First-principles data

Task: estimate the PBEsol result for the band of the Hf-O stretch of OH bonded to two Hf (the lower in wavenumber of 2 such; one mode per cell) at the reacting site after the step O-HfCl3* + H2O → O-HfCl2(OH)* + HCl (earlier: HfCl4 binds at O-H and loses Cl as HCl) on (-111) facet of monoclinic HfO₂ hydroxylated to 2.3 terminal and 2.3 bridging OH sites per nm² (1.3 nm² cell) (remark: not checked against measurements; the product may have lower forms; less sure, as it couples to atoms that were held).
Answer: absolute IR intensity A per cell (E-field perpendicular to the surface) 12 km/mol

Q: What does r2SCAN+rVV10 give for the band of the antisymmetric deformation of CH3 bonded to Si (2 modes per cell) at the reacting site after the step SiH3CH3(g) → SiH2CH3* + H* (at the two atoms of one dimer (bare Si and bare Si)) on bare silicon (001) surface with a 2×1 reconstruction (2.4 nm² cell) (remark: not checked against measurements; the product may have lower forms)?
A: The absolute IR intensity A per cell (E-field perpendicular to the surface) is 3.0 km/mol.

Task: estimate the HSE06-D3(BJ) result for the band of the bend of OH bonded to Hf and Si (one mode per cell) at the reacting site before the step O-HfBr3* + H2S → O-HfBr2(SH)* + HBr (earlier: HfBr4 binds at O-H and loses Br as HBr) on α-cristobalite SiO₂(101) surface with 4.9 single silanol groups per nm² (1.6 nm² cell) (remark: not checked against measurements).
Answer: absolute IR intensity A per cell (E-field perpendicular to the surface) 120 km/mol

Q: What does r2SCAN+rVV10 give for the band of the rock of CH3 bonded to C (mixed with the twist of CH2 bonded to C and Zn; the 5th highest in wavenumber of 5 such; one mode per cell) at the reacting site after the step ZnEt2 → ZnEt* + Et* on clean Mo(110) (1.1 nm² cell) (remark: not checked against measurements; the product may have lower forms)?
A: The absolute IR intensity A per cell (E-field perpendicular to the surface) is 0.2 km/mol.

Task: estimate the PBEsol result for the band of the bend of OH bonded to Ga and In (mixed with the bend of NH bonded to C and Si; the lower in wavenumber of 2 such; one mode per cell) at the reacting site before the step O-SiH2(NHtBu)* + H2O → O-SiH2(OH)* + tBuNH2 (earlier: SiH2(NHtBu)2 binds at O-H and loses NHtBu as tBuNH2) on amorphous InGaZnO4 with 6.9 OH per nm² (1.2 nm² cell) (remark: not checked against measurements; one small patch, and a learned potential made the glass).
Answer: absolute IR intensity A per cell (E-field perpendicular to the surface) 53 km/mol

Task: estimate the PBEsol result for the band of the antisymmetric Si-N stretch of N bonded to Hf and two Si (one mode per cell) at the reacting site before the step N-HfCl2(NH2)* + NH3 → N-HfCl(NH2)2* + HCl (earlier: HfCl4 binds at N-H and loses Cl as HCl, then NH3 replaces the grafted group's Cl with NH2, releasing HCl) on β-Si₃N₄(0001) surface terminated with 6.0 NH₂ and 6.0 NH per nm² (1.5 nm² cell) (remark: not checked against measurements; rough, from few k-points).
Answer: infrared intensity per cell, sum of the two in-plane polarizations 570 km/mol

Q: What does r2SCAN+rVV10 give for the band of the antisymmetric W-F stretch of F bonded to Ru and W (the lower in wavenumber of 2 such; one mode per cell) at the reacting site after the step WF6 → WF5* + F* on clean Ru(0001) (1.0 nm² cell) (remark: not checked against measurements; the product may have lower forms)?
A: The absolute IR intensity A per cell (E-field perpendicular to the surface) is 0.1 km/mol.

Task: estimate the rev-vdW-DF2 result for the band of the antisymmetric deformation of CH3 bonded to N (the lower in wavenumber of 2 such; one mode per cell) at the reacting site after the step SiMe3* → SiMe2* + Me* (earlier: SiMe3(NMe2) dissociates at its bond to NMe2) on clean Ir(111) (1.0 nm² cell) (remark: not checked against measurements; the product may have lower forms).
Answer: absolute IR intensity A per cell (E-field perpendicular to the surface) 0.0 km/mol

Q: What does PBEsol give for the band of the O-H stretch of weakly hydrogen-bonded OH bonded to three La (the lower in wavenumber of 2 such; one mode per cell) at the reacting site before the step O-H* + O-HfCl3* → (O)2HfCl2* + HCl (earlier: HfCl4 binds at O-H and loses Cl as HCl) on (0001)-oriented hexagonal La₂O₃ with a hydroxylated surface (OH coverage: 10.0 nm⁻²) (1.2 nm² cell) (remark: not checked against measurements; one of several forms of this termination; rough, from few k-points)?
A: The infrared intensity per cell, sum of the two in-plane polarizations is 280 km/mol.

Task: estimate the rev-vdW-DF2 result for the band of the Si-H stretch of SiH bonded to three C (the higher in wavenumber of 2 such; 2 modes per cell) beside the reacting site before the step SiH4(g) → SiH3* + H* (at two bonded surface atoms (bare Si and bare C)) on otherwise H-covered 4H-SiC(11-20) (1.1 nm² cell) (remark: not checked against measurements).
Answer: absolute IR intensity A per cell (E-field perpendicular to the surface) 39 km/mol

Task: estimate the PBEsol result for the band of the rock of CH3 bonded to Si (the 2nd highest in wavenumber of 3 such; 2 modes per cell) at the reacting site before the step O-SiMe3* + Al2Me6 → O-Al2Me5* + SiMe4 (earlier: SiMe3(NMe2) binds at O-H and loses NMe2 as HNMe2) on hydroxylated α-Al₂O₃(0001) with a bridging OH density of 15.3 nm⁻² (1.4 nm² cell) (remark: not checked against measurements; rough, from few k-points).
Answer: infrared intensity per cell, sum of the two in-plane polarizations 430 km/mol

Task: estimate the PBEsol result for the band of the symmetric Rh-C stretch of C bonded to O and three Rh (mixed with the skeletal bend at Rh bonded to C and 9 Rh; motion of the slab's own bonds; one mode per cell) at the reacting site after the step CoCp(CO)2 → Co(C5H5)(CO)* + CO* on clean Rh(111) (1.0 nm² cell) (remark: not checked against measurements; the product may have lower forms).
Answer: absolute IR intensity A per cell (E-field perpendicular to the surface) 0.0 km/mol

Q: What does rev-vdW-DF2 give for the band of the antisymmetric Si-C stretch of CH3 bonded to Si (one mode per cell) at the reacting site after the step SiMe3* → SiMe2* + Me* (earlier: SiMe3(NMe2) dissociates at its bond to NMe2) on bare Al(111) (1.1 nm² cell) (remark: not checked against measurements; the product may have lower forms)?
A: The absolute IR intensity A per cell (E-field perpendicular to the surface) is 0.0 km/mol.

Task: estimate the r2SCAN+rVV10 result for the band of the Ge-H stretch of GeH bonded to two Ge (one mode per cell) at the reacting site after the step GeH3* → GeH* + H2(g) (at two bonded surface atoms (Ge-GeH3 and Ge-H)) on Ge(110) slab with H atoms on the remaining surface sites (1.4 nm² cell) (remark: not checked against measurements; the product may have lower forms).
Answer: absolute IR intensity A per cell (E-field perpendicular to the surface) 6.5 km/mol

Task: estimate the HSE06-D3(BJ) result for the band of the O-Si stretch of Si bonded to three C and O (one mode per cell) at the reacting site after the step SiMe3(NMe2) → SiMe3* + NMe2* on bare (100) facet of MgO (1.4 nm² cell) (remark: not checked against measurements; the product may have lower forms).
Answer: absolute IR intensity A per cell (E-field perpendicular to the surface) 32 km/mol